Computed values

| crystal | symmetry | functional | result | experiment |
|---|---|---|---|---|
| barium tungsten oxide (BaWO4) | I41/amd | HSE06 | calculated lowest direct bandgap 6.12 eV | - |
| BaZrB2O6 | Pmn21 | HSE06 | calculated lowest direct bandgap 6.00 eV | - |
| I6 In2 Pt1 | Fm-3m | r²SCAN+rVV10 | calculated lowest direct bandgap 0.27 eV | - |
| Al1 In1 O6 W1 | P42nm | HSE06 | calculated lowest direct bandgap 3.35 eV; ρ 7.18 g/cm³; energy above the convex hull of competing phases 74 meV per atom | - |
| KNaNb2O6 | R3 | PBEsol | calculated lowest direct bandgap 2.26 eV | - |
| SrThO3 | Pm-3m | HSE06 | calculated lowest direct bandgap 3.41 eV | - |
| Ba1 Mg1 Se2 | Cmc21 | HSE06 | calculated lowest direct bandgap 3.17 eV | - |
| antimony(III) iodide (SbI3) | R3c | r²SCAN+rVV10 | calculated lowest direct bandgap 1.61 eV | SbI3 (R-3): band gap = 2.2 eV |
| Al2 Ca3 F14 Na2 | I213 | HSE06 | calculated lowest direct bandgap 9.65 eV | - |
| Al2 Se4 Sr1 | Cccm | HSE06 | calculated lowest direct bandgap 4.08 eV | - |
| Ge2 Ni1 Se4 | P2/m | HSE06 | calculated lowest direct bandgap 1.86 eV | - |
| Mg1 Sn1 Te2 | P3m1 | r²SCAN+rVV10 | calculated lowest direct bandgap 1.64 eV | - |